Computed values

- monoclinic HfO2 (P21/c), Sn on Hf's site next to a vacancy of O, on the O site with 3 Hf neighbours at a mean 2.08 Å, net spin 0 μB at charge +2 and 1 μB at charge +1, in a metastable form at charge +1: DD-r2SCAN (remark: one charge is never the lowest (negative U); such values missed their lab check) emission width at 0 K (electron capture at charge +2) 0.50 eV
- beta-silicon nitride, point defect Fe_i, total spin moment of 3 μB in the +1 charge state and 2 μB in the 0 charge state: HSE06 (remark: such values missed their lab check) emission width at 0 K (hole capture at charge 0) 0.54 eV
- 4H-silicon carbide, N_C–H_i center, quasi-cubic C site, spin moment 1 μB in charge state +1 and 0 μB in charge state 0: r²SCAN (remark: one charge is never the lowest (negative U); such values missed their lab check) emission width at 0 K (electron capture at charge +1) 0.54 eV
- silicon, Au_Si–Sb_Si center, total spin moment of 2 μB in the 0 charge state and 1 μB in the -1 charge state: HSE06 (remark: the spin is unsure; such values missed their lab check) emission width at 0 K (electron capture at charge 0) 0.10 eV, emission width at 0 K (hole capture at charge -1) 0.11 eV